[r2SCAN+rVV10 shifted to the HSE06 gap] orthorhombic Ba2BiMnS5 (Cmc21): theoretical onset above band gap = 0.18 eV, onset of direct absorption at 10 per μm = 0.89 eV, direct absorption at 589 nm = 11 per μm, efficiency of an ideal solar cell 0.5 μm thick by direct absorption = 17.6 %